Simulation summary

Q: What does r2SCAN+U give for Nb4VO5 (niobium vanadium oxide) (R-3m) (remark: the magnetic order is undecided)?
A: The largest atom-resolved magnetic moment is 1.88 μB, the saturation magnetic polarisation Js is 0.07 T, the magnitude of the spin polarization at the Fermi level is 8 % and the energy of the lowest non-ferromagnetic order relative to the ferromagnetic state is -153 meV per magnetic atom.

Q: What does r2SCAN+U give for Mo2O3 (molybdenum oxide) (R-3c)?
A: The largest atom-resolved magnetic moment is 1.70 μB, the saturation magnetic polarisation Js is 0.00 T and the energy of the lowest non-ferromagnetic order relative to the ferromagnetic state is -203 meV per magnetic atom.

Q: What does r2SCAN meta-GGA give for Ir2CoGa (Fm-3m)?
A: The largest atom-resolved magnetic moment is 2.08 μB, the saturation magnetic polarisation Js is 0.58 T, the magnitude of the spin polarization at the Fermi level is 64 % and the energy of the lowest non-ferromagnetic order relative to the ferromagnetic state is 57 meV per magnetic atom.

Q: What does r2SCAN meta-GGA give for AgNiCoO4 (silver nickel cobalt oxide) (Pnma)?
A: The largest atom-resolved magnetic moment is 0.81 μB, the saturation magnetic polarisation Js is 0.00 T and the energy of the lowest non-ferromagnetic order relative to the ferromagnetic state is -25 meV per magnetic atom.

Task: estimate the r2SCAN meta-GGA result for Ta2O3F3 (Pm-3m) (remark: the magnetic order is undecided).
Answer: largest atom-resolved magnetic moment 0.20 μB, saturation magnetic polarisation Js 0.00 T, magnitude of the spin polarization at the Fermi level 0.00 % and energy of the lowest non-ferromagnetic order relative to the ferromagnetic state -1 meV per magnetic atom

Q: What does r2SCAN meta-GGA give for CoZn intermetallic (I4_1/amd) (remark: the magnetic order is undecided)?
A: The largest atom-resolved magnetic moment is 1.66 μB, the saturation magnetic polarisation Js is 0.75 T, the magnitude of the spin polarization at the Fermi level is 61 % and the energy of the lowest non-ferromagnetic order relative to the ferromagnetic state is 1.3 meV per magnetic atom.

Task: estimate the r2SCAN meta-GGA result for La2Cu2O5 (lanthanum copper oxide) (Pbam).
Answer: largest atom-resolved magnetic moment 0.51 μB, saturation magnetic polarisation Js 0.00 T and energy of the lowest non-ferromagnetic order relative to the ferromagnetic state -92 meV per magnetic atom

Task: estimate the r2SCAN meta-GGA result for TbTa4Fe10Al5 intermetallic (I4/mmm) (remark: 4f moments left out).
Answer: largest atom-resolved magnetic moment 2.34 μB, saturation magnetic polarisation Js 0.00 T and magnitude of the spin polarization at the Fermi level 0.00 %